DFT results

Formula  Space group  Method  Smallest direct bandgap in single-shot GW (G₀W₀) with spin–orbit effects [eV]  Calculated energy of the minimum direct gap above Eg in G₀W₀ with SO coupling [eV]
Ag₂HgGeTe₃S  Cm, no. 8  G₀W₀@r2SCAN (with r2SCAN's spin-orbit coupling added)  0.63  0.00
Bi₁₀Mo₃O₂₄ (bismuth molybdenum oxide)  C2, no. 5  G₀W₀@r2SCAN (with r2SCAN's spin-orbit coupling added)  4.14  0.01
beta-Ca₃N₂  -  G₀W₀@r2SCAN  1.98  0.09
MgHgSe₂ (magnesium mercury selenide)  P-4m2, no. 115  G₀W₀@r2SCAN (with r2SCAN's spin-orbit coupling added)  1.75  0.00
Zr₃GeO₈  I-42m, no. 121  G₀W₀@r2SCAN (with r2SCAN's spin-orbit coupling added)  6.33  0.18
SrZn4Te5  P3m1  G₀W₀@r2SCAN (with r2SCAN's spin-orbit coupling added)  1.74  0.00
CdGa₂GeN₄  I-42m, no. 121  G₀W₀@r2SCAN (with r2SCAN's spin-orbit coupling added)  2.59  0.00
zircon-type ScAsO₄  -  G₀W₀@r2SCAN (with r2SCAN's spin-orbit coupling added)  6.88  0.00
Na₂O₂·8H₂O  C2/c, no. 15  G₀W₀@r2SCAN  7.41  0.01
KInTe₂ (potassium indium telluride)  I4/mcm, no. 140  G₀W₀@r2SCAN (with r2SCAN's spin-orbit coupling added)  2.40  0.36
SrCa₅O₆ (strontium calcium oxide)  C2/m, no. 12  G₀W₀@r2SCAN (with r2SCAN's spin-orbit coupling added)  6.60  0.32
ZnBeO2  Pna21  G₀W₀@r2SCAN (with r2SCAN's spin-orbit coupling added)  5.74  0.00
Ga₄As₃P  P-43m, no. 215  G₀W₀@r2SCAN (with r2SCAN's spin-orbit coupling added)  1.70  0.00
Cd₂AuGaSe₂S₂  Cm, no. 8  G₀W₀@r2SCAN (with r2SCAN's spin-orbit coupling added)  0.57  0.00